{"compound": "rhombohedral CdThBr6", "space_group": "R-3, rhombohedral", "method": "r2SCAN+rVV10", "mean Bader basin volume (Cd) [Å³]": 17.0, "mean Bader basin volume (Th) [Å³]": 21.4, "mean Bader basin volume (Br) [Å³]": 36.8}
{"compound": "rhombohedral CuNiF2", "space_group": "R-3m, rhombohedral", "method": "r2SCAN+U+rVV10", "interband ε2 (3 eV)": 1.7, "interband ε2 (5 eV)": 1.1}
{"compound": "triclinic Ta3Nb2Au2", "space_group": "P-1, triclinic", "method": "r2SCAN", "width of hyperbolic range [eV]": 0.00, "mean interband ε2 from 800 to 2500 nm": 62}
{"compound": "tetragonal Rh3Zn5", "space_group": "I4/mmm, tetragonal", "method": "r2SCAN", "mean Bader charge (Rh) [e]": -0.59, "mean Bader charge (Zn) [e]": 0.35}